Simulation summary

When Ru1 Si1 Ta1 (space group Ima2) (r²SCAN geometry, c < a < b setting) is calculated with PBEsol, the ballistic conductance per unit area across the (111) plane is 0.319 ×10¹⁵ S/m².

We ran r²SCAN (VASP) on CsCl-type AgCd (remark: not checked against measurements; the lattice has imaginary phonons at 295 K in one or more functionals) and found that its ballistic conductance per unit area across the (001) plane is 0.830 ×10¹⁵ S/m², its ballistic conductance per unit area across the (110) plane is 0.799 ×10¹⁵ S/m², its ballistic conductance per unit area across the (111) plane is 0.850 ×10¹⁵ S/m² and its ⟨G/A⟩ in the ballistic limit, averaged over all plane normals is 0.826 ×10¹⁵ S/m².

When Ge4 Hf3 Ni4 (space group Immm) (r²SCAN geometry, a < b < c setting) is calculated with PBEsol, the ballistic conductance per unit area across the (111) plane is 0.225 ×10¹⁵ S/m².

We ran LAK on Ba1 Hg2 Tl2 (space group P42/mnm) (r2SCAN-relaxed structure) and found that its ballistic conductance per unit area across the (001) plane is 0.306 ×10¹⁵ S/m², its ballistic conductance per unit area across the (100) plane is 0.211 ×10¹⁵ S/m², its ballistic conductance per unit area across the (110) plane is 0.213 ×10¹⁵ S/m², its ballistic conductance per unit area across the (101) plane is 0.296 ×10¹⁵ S/m² and its ballistic conductance per unit area across the (111) plane is 0.287 ×10¹⁵ S/m².

We ran HSE06 on NiAs-type IrSb (r2SCAN-relaxed structure) (remark: the lattice has imaginary phonons at 295 K in one or more functionals) and found that its ballistic conductance per unit area across the (0001) plane is 0.755 ×10¹⁵ S/m², its ballistic conductance per unit area across the (10-10) plane is 0.767 ×10¹⁵ S/m², its ballistic conductance per unit area across the (11-20) plane is 0.743 ×10¹⁵ S/m² and its ballistic conductance per unit area across the (10-11) plane is 0.735 ×10¹⁵ S/m².

When CaPd2Al3 (space group P6/mmm) (r2SCAN structure) is calculated with HSE06, the ballistic conductance per unit area across the (0001) plane is 0.455 ×10¹⁵ S/m², the ballistic conductance per unit area across the (10-10) plane is 0.346 ×10¹⁵ S/m², the ballistic conductance per unit area across the (11-20) plane is 0.339 ×10¹⁵ S/m² and the ballistic conductance per unit area across the (10-11) plane is 0.462 ×10¹⁵ S/m².

We ran r2SCAN on Hf1 Sb1 (space group Cmcm) (r²SCAN geometry, a < b < c setting) and found that its ballistic conductance per unit area across the (111) plane is 0.274 ×10¹⁵ S/m².

We ran HSE06 on Ru2Al3 (space group I4/mmm) (r2SCAN structure) and found that its ballistic conductance per unit area across the (001) plane is 0.289 ×10¹⁵ S/m², its ballistic conductance per unit area across the (100) plane is 0.483 ×10¹⁵ S/m², its ballistic conductance per unit area across the (110) plane is 0.505 ×10¹⁵ S/m², its ballistic conductance per unit area across the (101) plane is 0.476 ×10¹⁵ S/m² and its ballistic conductance per unit area across the (111) plane is 0.502 ×10¹⁵ S/m².